{"compound": "K2AgBr7", "space_group": "I4/mmm", "method": "LDA", "average volume per atom [Å³ per atom]": 31.9}
{"compound": "In₆Se₅S", "space_group": "#156", "method": "N12-SX", "calculated band gap [eV]": 1.26}
{"compound": "MoCu₃Se₄", "space_group": "#215", "method": "PBEsol", "lowest optical-branch frequency at the BZ center (negative for an imaginary mode) [cm-1]": 66.35}
{"compound": "Al2ClBr5", "space_group": "Pm", "method": "HSE06+D3", "average volume per atom [Å³ per atom]": 37.4}